DFT results

[r2SCAN] rhombohedral Y2AgZn16 (R3m): real dielectric function ε1(633 nm) = 1.4, ε″(633 nm) = 23
[r2SCAN+rVV10] triclinic Mg(HF)2(AsF6)2 (P-1): magnitude of CQ(As) = 23.6 MHz, highest NQR transition frequency for As = 12.7 MHz, principal component of the electric field gradient at the hydrogen site = 3.20 ×10²¹ V/m², (Vxx − Vyy)/Vzz at the H site = 0.02, magnitude of CQ(H) = 0.221 MHz, highest NQR transition frequency for H = 0.167 MHz
[r2SCAN] HfFeGe (P4/nmm): average iron spin moment with its induced spin polarisation included = 2.55 μB
[r2SCAN] L12 HoGa3: Ho 5d projected DOS at the Fermi level (states/eV per Ho atom) = 0.44, Ga 4s projected DOS at the Fermi level (states/eV per Ga atom) = 0.12, Ga 4p projected DOS at the Fermi level (states/eV per Ga atom) = 0.27
[r2SCAN+rVV10 shifted to the HSE06 gap] rhombohedral K3Bi3NpS8 (R-3m): n(0) = 2.48, ε_inf = 6.15, n(589 nm) = 2.64, Δn (long-wavelength limit) = 0.255, optical birefringence at 589 nm = 0.326, direct absorption onset at α = 1 μm⁻¹ = 3.21 eV
[r2SCAN+rVV10] orthorhombic Cs3AuI2 (Immm): shortest Cs–Au distance = 3.62 angstrom, shortest Cs–I distance = 3.77 angstrom
[r2SCAN shifted to the HSE06 gap] monoclinic Na3Cd2TcO6 (C2/m): n(0) = 2.47, ε_inf = 6.11, Δn (long-wavelength limit) = 0.879, optical birefringence at 589 nm = 2.083, direct absorption onset at α = 1 μm⁻¹ = 1.71 eV, calculated excess of the optical onset over the energy gap = 0.09 eV
[r2SCAN] triclinic Ti3NbIr (P-1), Ir-193 Moessbauer spectrometry: δ(Ir) relative to metallic Ir = 1.92 mm/s